According to r²SCAN, a (130)-oriented MgGaF₅ surface [No. 20] (F-terminated, with F and Ga beneath, from the bulk band edges) has an ionization energy of 11.21 eV.